## Sc6PtSe2 (10-10) surface (space group P-62m, no. 189), 19.4 Å film
DFT (PBEsol) results
work function φ: 3.33 eV